DFT results

* CaScRuH$_{6}$ (calcium scandium ruthenium hydride) (F$\bar{4}$3m, No. 216): DFT-r2SCAN D$_{calc}$ 3.82 g/cm^3, E$_{compound}$ − E$_{competing}$ phases 72 meV per atom, cohesive energy per atom 3.50 eV per atom, N(E$_{F}$) 0.41 per eV per atom